First-principles data

When 4H-zinc sulfide is calculated with DFT-r2SCAN, the harmonic mean of the directional hole effective masses is 0.441 m_0. As measured, ZnS (phase not stated) has a hole mass of 0.59 m_e.
When Al3P2As (Pmm2) ([001]–[100] shear strain: +3.6%) is calculated with DFT (LDA), the harmonic mean of the directional hole effective masses is 0.299 m_0.
We ran DFT-PBE on KRbY2Cd2As4 (Cm) (+1.5% equibiaxial strain in (001)) and found that its harmonic mean of the directional hole effective masses is 0.369 m_0.
When ordered In1.5Al0.5O3 (Cm) is calculated with DFT-PBE, the harmonic mean of the directional hole effective masses is 1.519 m_0.
When ordered ZnS0.6Se0.4 (Cm) is calculated with DFT-PBEsol, the harmonic mean of the directional hole effective masses is 0.331 m_0.
When ScLa2InO6 (R3) is calculated with DFT-PBE (remark: doubtful), the harmonic mean of the directional hole effective masses is 1.545 m_0.
We ran DFT-PBE on Ge2InSbTe5 (Cm) (under biaxial strain of +4.5% in the (100) plane, other dimensions fixed) (remark: doubtful: the gap is so narrow that the bands may be inverted) and found that its harmonic mean of the directional hole effective masses is 0.417 m_0.
We ran LAK on Ga3Al2P5 (I-4m2) (on the lattice of Ga3Al2As5) and found that its harmonic mean of the directional hole effective masses is 0.268 m_0.
When sodium tetrafluoroaurate (I4/mcm) (under biaxial strain of +2% in the (110) plane, other dimensions fixed) is calculated with DFT-PBEsol (remark: doubtful), the harmonic mean of the directional hole effective masses is 2.321 m_0.
When InGaAlN3 (P3m1) (-2.25% equibiaxial strain in (0001)) is calculated with DFT (LDA), the harmonic mean of the directional hole effective masses is 0.399 m_0.
When ordered Ga0.25Al0.75N (P-43m) (+1.6% equibiaxial strain in (001)) is calculated with DFT-PBEsol, the harmonic mean of the directional hole effective masses is 0.609 m_0, the E_strained − E_unstrained is 4.283 meV per atom and the mean in-plane normal stress in the tension-positive convention is 4.010 GPa.
We ran BLYP on cubic strontium hafnate (Pm-3m) (under an applied pressure of 3 GPa) (remark: doubtful) and found that its harmonic mean of the directional hole effective masses is 1.324 m_0.
We ran DFT-PBE on BaPbTi2O6 (P4/mmm) (remark: doubtful) and found that its harmonic mean of the directional hole effective masses is 1.524 m_0.
When Ga4TeSe2S (P3m1) is calculated with PBE+D3(BJ), the harmonic mean of the directional hole effective masses is 0.283 m_0.
When K2TaNbO6 (P4/mmm) ([110]–[001] shear strain: +1.5%) is calculated with DFT-PBE (remark: doubtful), the harmonic mean of the directional hole effective masses is 1.468 m_0.
When lonsdaleite (C) (P63/mmc) (+1% biaxial strain in the (0001) plane) is calculated with DFT-PBEsol, the harmonic mean of the directional hole effective masses is 0.456 m_0, the E_strained − E_unstrained is 4.378 meV per atom and the mean in-plane normal stress in the tension-positive convention is 12.64 GPa. Measurements on unstrained C (diamond, Fd-3m) find a hole mass of 0.75 m_e (300 K, density-of-states).
When a sheet of CdMnCl4 (-2% uniaxial strain in its plane, at right angles to a shortest lattice vector) is calculated with DFT-PBEsol (remark: doubtful), the harmonic mean of the directional hole effective masses is 1.665 m_0.
When trigonal lithium niobate (-3% uniaxial deformation along [1-100], cell otherwise fixed) is calculated with DFT-r2SCAN, the harmonic mean of the directional hole effective masses is 1.903 m_0, the E_strained − E_unstrained is 6.615 meV per atom and the uniaxial stress (+ tensile, − compressive) is -6.898 GPa.
We ran DFT-r2SCAN on ordered In1.5Ga0.5O3 (R3) (-1% equibiaxial strain in (0001)) (remark: doubtful) and found that its harmonic mean of the directional hole effective masses is 1.597 m_0.
We ran revPBE+D3(BJ) on InB3N3As (Pmm2) (remark: doubtful) and found that its harmonic mean of the directional hole effective masses is 0.573 m_0.
When Mo2SeTe3 (P3m1) (+2.4% biaxial strain in the (0001) plane) is calculated with rev-vdW-DF2 (remark: doubtful: the gap is so narrow that the bands may be inverted), the harmonic mean of the directional hole effective masses is 1.192 m_0.
When bismuth selenoiodide (Pnma) is calculated with PBE+D3(BJ) (remark: doubtful), the harmonic mean of the directional hole effective masses is 0.583 m_0.
When a sheet of Ba5SnO6 (on the lattice of Pb5SnO6) is calculated with DFT-PBE (remark: doubtful: the gap is so narrow that the bands may be inverted), the harmonic mean of the directional hole effective masses is 2.653 m_0.
When InGa2Al3N6 (Cm) (under an applied pressure of 8 GPa) is calculated with DFT-r2SCAN (remark: doubtful), the harmonic mean of the directional hole effective masses is 0.807 m_0.